Simulation summary

Task: estimate the r2SCAN + SOC result for C₂₄H₁₄ (space group P2₁/c).
Answer: spin-orbit-induced spin splitting in the valence band 0.00 meV, α (VB spin splitting) 0.00 eV Å, energy separation of the spin-split conduction bands 0.00 meV and SOC-induced spin-splitting parameter α (conduction band) 0.00 eV Å

Q: What does r2SCAN + SOC give for C15H17N3O (space group P-1)?
A: The spin-orbit-induced spin splitting in the valence band is 0.00 meV, the α (VB spin splitting) is 0.00 eV Å, the energy separation of the spin-split conduction bands is 0.00 meV and the SOC-induced spin-splitting parameter α (conduction band) is 0.00 eV Å.

Q: What does r2SCAN + SOC give for MgN₂Cl₂ (space group C2/m)?
A: The spin-orbit-induced spin splitting in the valence band is 0.00 meV, the α (VB spin splitting) is 0.00 eV Å, the energy separation of the spin-split conduction bands is 0.00 meV and the SOC-induced spin-splitting parameter α (conduction band) is 0.00 eV Å.

Q: What does r2SCAN + SOC give for RbCdScS₃ (space group P2₁/m)?
A: The spin-orbit-induced spin splitting in the valence band is 0.00 meV, the α (VB spin splitting) is 0.00 eV Å, the energy separation of the spin-split conduction bands is 0.00 meV and the SOC-induced spin-splitting parameter α (conduction band) is 0.00 eV Å.

Task: estimate the r2SCAN + SOC result for SiCH₂Cl₃ (space group P2₁/c).
Answer: spin-orbit-induced spin splitting in the valence band 0.00 meV, α (VB spin splitting) 0.00 eV Å, energy separation of the spin-split conduction bands 0.00 meV and SOC-induced spin-splitting parameter α (conduction band) 0.00 eV Å

Task: estimate the r2SCAN + SOC result for α-calcium borohydride (space group Fddd).
Answer: spin-orbit-induced spin splitting in the valence band 0.00 meV, α (VB spin splitting) 0.00 eV Å, energy separation of the spin-split conduction bands 0.00 meV and SOC-induced spin-splitting parameter α (conduction band) 0.00 eV Å

Q: What does r2SCAN + SOC give for In₃GaN₄ (space group Cm)?
A: The spin-orbit-induced spin splitting in the valence band is 0.00 meV, the α (VB spin splitting) is 0.06 eV Å, the energy separation of the spin-split conduction bands is 0.00 meV and the SOC-induced spin-splitting parameter α (conduction band) is 0.08 eV Å.

Task: estimate the r2SCAN + SOC result for Na₂NHSO₃ (space group Pccn).
Answer: spin-orbit-induced spin splitting in the valence band 0.00 meV, α (VB spin splitting) 0.00 eV Å, energy separation of the spin-split conduction bands 0.00 meV and SOC-induced spin-splitting parameter α (conduction band) 0.00 eV Å

Task: estimate the r2SCAN + SOC result for Rb3AgTe2 (space group R-3c).
Answer: spin-orbit-induced spin splitting in the valence band 0.00 meV, α (VB spin splitting) 0.00 eV Å, energy separation of the spin-split conduction bands 0.00 meV and SOC-induced spin-splitting parameter α (conduction band) 0.00 eV Å

Q: What does r2SCAN + SOC give for AgBr₄Cl (space group P1̄)?
A: The spin-orbit-induced spin splitting in the valence band is 0.00 meV, the α (VB spin splitting) is 0.00 eV Å, the energy separation of the spin-split conduction bands is 0.00 meV and the SOC-induced spin-splitting parameter α (conduction band) is 0.00 eV Å.

Q: What does r2SCAN + SOC give for calcium gallate (CaGa₂O₄) (space group Pna2₁)?
A: The spin-orbit-induced spin splitting in the valence band is 5 meV, the α (VB spin splitting) is 0.11 eV Å and the energy separation of the spin-split conduction bands is 0.00 meV.

Task: estimate the r2SCAN + SOC result for Cs4AuHF2 (space group P2/m).
Answer: spin-orbit-induced spin splitting in the valence band 0.00 meV, α (VB spin splitting) 0.00 eV Å, energy separation of the spin-split conduction bands 0.00 meV and SOC-induced spin-splitting parameter α (conduction band) 0.00 eV Å